Calculated properties

C2/c VS4(010)/C2/m Zn2V2O7(110) / r2SCAN+rVV10 / work of separation 0.328 J/m² / shortest distance across 2.56 Å / interface dipole -0.842 eV
AgHf4Zn (space group P4/mmm, tetragonal) / DFT-r2SCAN / magnetic moment 0.00 μB/atom